{"formula": "Cu8Al4CrGeO14", "sg": "Cm", "xc": "r²SCAN", "calculated band gap [eV]": 0.65}
{"formula": "CaIrO4", "sg": "P2/c", "xc": "HSE", "calculated band gap [eV]": 2.07}